Calculated properties

Crystal  Space group  Theory  Result
monoclinic Se8Sn3Ti  P2/m  rVV10  lowest optical phonon at the zone centre (negative if imaginary) -82.17 cm⁻¹
rhombohedral Ba8Ni3Pt  R-3m  SevenNet-0 (machine-learned potential)  volume 46.8 Å³ per atom